Simulation summary

## hexagonal PtCo4Fe (10-10) surface (P6/mmm, no. 191), t_film = 6.9 Å
DFT-r2SCAN results
density of states within about 0.2 eV of the Fermi level: 0.688 states/eV per atom
spin polarisation near the Fermi level: -63.78 %
largest spin moment on one atom: 3.091 μB

## MgTi5Ni6 (C2/m), neutral Ti vacancy (site 2 of 3), 24-atom cell
DFT-r2SCAN results
mean outward shift of the defect site's first shell of neighbours: 0.484 Å
largest shift of a host atom: 0.721 Å